First-principles data

OFR2 predicts that NiRhMg2Sb2 in No. 15 has an electronic density of states near the Fermi level (within about 0.4 eV) of 0.577 states/eV per atom.
rev-vdW-DF2 predicts that a (001)-oriented Nb2Hf2C3 surface in No. 12 (film thickness 5.3 Å) has an E_vac − EF of 3.8 eV.
HSE06+D3(BJ) gives substitutional As on the S site (site 1 of 5) in Ta2Hf3S5Se5 in No. 156 (1 out of 15) an electronic density of states near the Fermi level (within about 0.4 eV) of 0.239 states/eV per atom.
r2SCAN gives TiVSn in I4/mmm a formation energy per atom of -0.2 eV/atom.
r2SCAN gives substitutional Bi on the Zr site (site 2 of 2) in GaZr4N2S in No. 187 (1 out of 16) an electronic density of states near the Fermi level (within about 0.4 eV) of 0.369 states/eV per atom.
LDA gives substitutional Sn on the Ni site (site 1 of 2) in Ni4BaO8 in No. 166 (1 out of 8) a cell spin magnetic moment of 3.96 Bohr magnetons and a largest local spin magnetic moment μ_spin of 0.669 Bohr magnetons.
r2SCAN+rVV10 predicts that ScGeSe3 in No. 36 has a lattice constant a of 3.778 Å, a cell length b of 18.91 Å, a lattice constant c of 6.700 Å, a ρ of 4.918 g/cm3, an average nearest-neighbor distance ⟨dNN⟩ of 2.564 Å and an average layer spacing d_avg of 9.458 Å.
HISS gives a (100) film of SrPd2Sb2 (about 14 Å thick) an electronic density of states near the Fermi level (within about 0.2 eV) of 0.349 states/eV per atom.
PBEsol gives neutral antisite N on the C sublattice in RuMn2C6N6 in No. 162 (30 atoms per supercell, pure elements as reference) a ΔEf of 0.5 eV.
optPBE-vdW predicts that substitutional Al on the Sn site in half-Heusler SnCoTa (1 out of 8) has a calculated largest gap near EF of 0.931 eV and a calculated HOMO-LUMO gap of 0.000 eV.
SCAN+rVV10 predicts that In4Rh2Ir in No. 166 has an electronic density of states near the Fermi level (within about 0.2 eV) of 0.488 states/eV per atom.
PBEsol gives substitutional N on the S site (site 2 of 3) in Hf4MgS8 in No. 12 (1 out of 16) an electronic density of states near the Fermi level (within about 0.4 eV) of 0.292 states/eV per atom.
r2SCAN predicts that a neutral O interstitial in Cs2MnCl4 in C2/m (28-atom cell) has a cell spin magnetic moment of 0.000 Bohr magnetons and a largest local spin magnetic moment μ_spin of 4.467 Bohr magnetons.
HSE06 gives a (111)-oriented slab of Ru3V (ca. 9 Å thick, outermost ruthenium exchanged for zinc) an E_vac − EF of 4.8 eV.
AM05 predicts that IrRuZrSc in No. 216 has an electronic density of states near the Fermi level (within about 0.4 eV) of 0.346 states/eV per atom.
r2SCAN+rVV10 gives a (100)-oriented AlPt2Mg surface in No. 139 (film thickness 6.1 Å) an electronic density of states near the Fermi level (within about 0.2 eV) of 0.392 states/eV per atom.